DFT results

## Si(OH)2F-CH2SiH3 Si-C bond oxidation by aqueous H2O2 with F⁻, cluster model of SiC or SiCO, microsolvated by 3 additional waters, 1 M etchant with its components preassociated, oxidation via a stepwise route
LC-ωPBE-D3(BJ)/SMD//B3LYP-D4 results
remark: this method missed its lab check; the change with temperature is unreliable
log10 of the Eyring rate per bond in s⁻¹ (80 °C, 1 mol/L of preassociated etchant): -13.4